PBEsol ΔSCF on r²SCAN+rVV10 geometries predicts that a surface As atom (bonded to 3 Ga, and to Al of the adsorbate; 0.2 Å below the adsorbate-free surface's top heavy atom) beside intact adsorbed AlMe2(OiPr) on clean GaAs(110) (adsorbate coverage of 0.74 per nm²) (remark: its lab check passed, but had no case like this) has an E<sub>B</sub>(As 3d5/2) − E<sub>B</sub>(substrate As 3d5/2) of 0.10 eV.
HSE06 ΔSCF on r²SCAN+rVV10 geometries predicts that a surface As atom (bonded to 3 In, and to Ti of the adsorbate; 0.4 Å below the adsorbate-free surface's top heavy atom) beside the adsorbed product of the step TiCl4 → TiCl3* + Cl* on clean InAs(110) (adsorbate coverage of 0.64 per nm²) (remark: its lab check passed, but had no case like this; the product may have lower forms) has an E<sub>B</sub>(As 3d5/2) − E<sub>B</sub>(substrate As 3d5/2) of 0.36 eV.